{"compound": "CN₅Ta₅W", "space_group": "Pm", "system": "neutral Vac_N (site 1 of 5), vs. pure elements, 24 atoms/cell", "method": "r2SCAN+SOC", "remark": "doubtful: it includes the strain energy of another functional's geometry", "ΔEf [eV]": 3.29}
{"compound": "Ge₃Mg₈Si", "space_group": "Pm-3m", "system": "neutral Vac_Mg, vs. pure elements, 24 atoms/cell", "method": "DFT-PBEsol", "remark": "doubtful", "ΔEf [eV]": 1.73}
{"compound": "AlCr₃Se₈Zn₂", "space_group": "R-3m", "system": "neutral Crᵢ, vs. pure elements, 28 atoms/cell", "method": "DFT (r2SCAN)", "ΔEf [eV]": 1.53}
{"compound": "Mg3ZrIr4", "space_group": "Im-3m", "system": "neutral Zr vacancy, 32-atom cell, from the pure elements", "method": "DFT (r2SCAN)", "ΔEf [eV]": 5.70}
{"compound": "Mo₃S₄Te₄W", "space_group": "Pmm2", "system": "neutral Mo_Te (next to 3 Mo), vs. pure elements, 24 atoms/cell", "method": "rVV10", "ΔEf [eV]": 4.19}
{"compound": "NV₂Zn", "space_group": "P6₃/mmc", "system": "neutral Va_V, vs. pure elements, 32 atoms/cell", "method": "PET-OMat-S (machine-learned potential)", "ΔEf [eV]": 1.80}
{"compound": "BiS₄ScTl₂", "space_group": "P2/m", "system": "neutral Vac_Tl (site 1 of 2), vs. pure elements, 32 atoms/cell", "method": "hybrid DFT (HSE06)", "remark": "doubtful: it includes the strain energy of another functional's geometry", "ΔEf [eV]": 1.33}
{"compound": "Al₄Au₈Ca", "space_group": "C2/m", "system": "neutral Alᵢ, vs. pure elements, 26 atoms/cell", "method": "SevenNet-0 (machine-learned potential)", "ΔEf [eV]": 0.11}
{"compound": "AuBaIn₃", "space_group": "I4mm", "system": "neutral Au_In (5-fold site), vs. pure elements, 25 atoms/cell", "method": "PET-OMAD-S (machine-learned potential)", "ΔEf [eV]": -0.10}
{"compound": "AuSb₄Sn₅", "space_group": "I4/mmm", "system": "neutral Sn_Sb (site 1 of 2), vs. pure elements, 30 atoms/cell", "method": "DFT (r2SCAN)", "ΔEf [eV]": 0.18}
{"compound": "Hf₃Ru₄Ta", "space_group": "P4/mmm", "system": "neutral Vac_Ru (14-fold site), vs. pure elements, 32 atoms/cell", "method": "PET-OMAD-S (machine-learned potential)", "ΔEf [eV]": 2.56}
{"compound": "Ba3ZrCr2O9", "space_group": "P-3m1", "system": "neutral O vacancy (next to 2 Cr), 30-atom cell, from the pure elements", "method": "BEEF-vdW", "remark": "doubtful: it includes the strain energy of another functional's geometry", "ΔEf [eV]": 3.11}
{"compound": "AlGa₂N₃", "space_group": "C222₁", "system": "neutral Vac_Ga (site 1 of 2), vs. pure elements, 48 atoms/cell", "method": "r2SCAN+D3(BJ)", "ΔEf [eV]": 7.68}
{"compound": "MnNiO₈Se₂", "space_group": "P-3m1", "system": "neutral Mn_Se, vs. pure elements, 36 atoms/cell", "method": "DFT (r2SCAN)", "remark": "not the ground state", "ΔEf [eV]": -2.40}
{"compound": "Cd₂SSe", "space_group": "Pmm2", "system": "neutral Vac_Cd (site 2 of 6), vs. pure elements, 32 atoms/cell", "method": "PET-OMat-S (machine-learned potential)", "ΔEf [eV]": 3.76}
{"compound": "MoNi₂Pt", "space_group": "I4/mmm", "system": "neutral Vac_Pt, vs. pure elements, 32 atoms/cell", "method": "DFT-PBEsol", "ΔEf [eV]": 2.56}
{"compound": "Ag₆AuPd", "space_group": "P-6m2", "system": "neutral Au_Ag (site 1 of 2), vs. pure elements, 24 atoms/cell", "method": "AM05", "remark": "doubtful: it includes the strain energy of another functional's geometry", "ΔEf [eV]": -0.11}
{"compound": "GeIr₃", "space_group": "I4/mcm", "system": "neutral Vac_Ir (13-fold site), Ir-rich environment, 32 atoms per supercell", "method": "MACE-MPA-0 (machine-learned potential)", "ΔEf [eV]": 1.07}
{"compound": "Au7AgGa2Sb2", "space_group": "I4/mmm", "system": "neutral Au vacancy (10-fold site), 24-atom cell, from the pure elements", "method": "DFT-PBEsol", "ΔEf [eV]": 0.79}
{"compound": "CaCu₁₁Si", "space_group": "P-1", "system": "neutral Hᵢ, vs. pure elements, 26 atoms/cell", "method": "DFT (LDA)", "remark": "doubtful: it includes the strain energy of another functional's geometry", "ΔEf [eV]": -0.53}
{"compound": "AsBa₂F₂SbZn₂", "space_group": "P4mm", "system": "neutral Vac_Sb, vs. pure elements, 32 atoms/cell", "method": "r2SCAN+rVV10", "ΔEf [eV]": 2.41}
{"compound": "IrLaP₂Ru", "space_group": "P4/nmm", "system": "neutral Laᵢ, vs. pure elements, 30 atoms/cell", "method": "DFT (r2SCAN)", "ΔEf [eV]": 6.53}
{"compound": "Nb2Cr3Si", "space_group": "R-3m", "system": "neutral Cr-on-Si antisite, 24-atom cell, from the pure elements", "method": "r2SCAN-L", "ΔEf [eV]": 1.84}
{"compound": "Mo₆TaTi₂", "space_group": "C2/m", "system": "neutral Vac_Ti, vs. pure elements, 27 atoms/cell", "method": "DFT-PBEsol", "ΔEf [eV]": 3.30}
{"compound": "TiPtTe4", "space_group": "P-3m1", "system": "neutral Te vacancy (next to 3 Pt), 24-atom cell, from the pure elements", "method": "mBEEF", "remark": "doubtful: it includes the strain energy of another functional's geometry", "ΔEf [eV]": 1.48}
{"compound": "Zr3Pd2Zn", "space_group": "P4mm", "system": "neutral Pd vacancy (14-fold site), 24-atom cell, from the pure elements", "method": "hybrid DFT (HSE06)", "remark": "doubtful: it includes the strain energy of another functional's geometry", "ΔEf [eV]": 2.38}
{"compound": "NiSbTm", "space_group": "F-43m", "system": "neutral Sb_Ni, vs. pure elements, 24 atoms/cell", "method": "hybrid DFT (HSE06)", "remark": "doubtful: it includes the strain energy of another functional's geometry", "ΔEf [eV]": -11.37}
{"compound": "La₂RuZn₃", "space_group": "R-3m", "system": "neutral Vac_Ru, vs. pure elements, 24 atoms/cell", "method": "PET-OMAD-S (machine-learned potential)", "ΔEf [eV]": 0.86}
{"compound": "C₄HfTa₃", "space_group": "Cmmm", "system": "neutral Ta_Hf, vs. pure elements, 32 atoms/cell", "method": "hybrid DFT (HSE06)", "remark": "doubtful: it includes the strain energy of another functional's geometry", "ΔEf [eV]": 0.91}
{"compound": "AlBiMg₂O₆", "space_group": "R3", "system": "neutral Vac_Mg (site 2 of 2), vs. pure elements, 40 atoms/cell", "method": "DFT (r2SCAN)", "ΔEf [eV]": 9.36}
{"compound": "GaAl5PAs5", "space_group": "Pmm2", "system": "neutral Al-on-As antisite (site 5 of 5), 24-atom cell, from the pure elements", "method": "DFT-PBEsol", "ΔEf [eV]": 3.57}
{"compound": "BaGe₃", "space_group": "I4/mmm", "system": "neutral Nᵢ, vs. pure elements, 32 atoms/cell", "method": "SevenNet-l3i5 (machine-learned potential)", "ΔEf [eV]": 0.10}